Calculated properties

[HSE06 on r2SCAN geometries] amorphous In-Ga-Zn oxide (In:Ga:Zn = 1:2:1), O atom (bonded to 2 In, 1 Ga and 1 Zn at 1.99 to 2.22 Å), defect-free, quenched sample 4 (remark: such values missed their lab check; a learned potential made the glass): NQCC C_Q for ¹⁷O = -2.14 MHz
[LAK on r2SCAN geometries] low-density non-crystalline InGaZnO4 (mass density 5.24 g/cm³), O atom (bonded to 1 In, 1 Ga and 1 Zn; 3.07 Å from the defect) at an O vacancy holding two H (charge 0; as two H on metals; the missing O was bonded to 2 In and 2 Zn; nearest metals In at 1.9 Å, In at 2.2 Å, Zn at 2.3 Å, Zn at 2.3 Å and Ga at 3.4 Å) (remark: such values missed their lab check; a learned potential made the glass): NQCC C_Q for ¹⁷O = -4.24 MHz